Simulation summary

rev-vdW-DF2 predicts that WCr3O12 (Pm) (+1.2% (001) biaxial strain) has a distance from Cr to its farthest first-shell neighbor of 1.594 Å and a (001) out-of-plane strain of -1.637 %. PBE0 gives ScAlSi2O7 (C2) a theoretical minimum vertical band gap of 7.483 eV.